{"formula": "2H-niobium disulfide", "sg": "#194", "case": "Se_S, site fraction 1/16", "xc": "r²SCAN", "remark": "doubtful: it includes the strain energy of another functional's geometry", "substitution energy E_sub [eV]": 0.2}
{"formula": "Cd1 S1 Te2 Zn2", "sg": "#44", "case": "Cl_S, site fraction 1/5", "xc": "WC", "remark": "doubtful: it includes the strain energy of another functional's geometry", "substitution energy E_sub [eV]": 1.0}
{"formula": "C1 Mg1 Ti2", "sg": "#160", "case": "P_C, site fraction 1/7", "xc": "LDA", "remark": "doubtful: it includes the strain energy of another functional's geometry", "substitution energy E_sub [eV]": 0.3}
{"formula": "Nb3 Se1 Te7 W1", "sg": "#8", "case": "As_Se, site fraction 1/4", "xc": "PET-MAD-S 1.6 (machine-learned potential)", "remark": "doubtful: it includes the strain energy of another functional's geometry", "substitution energy E_sub [eV]": 0.9}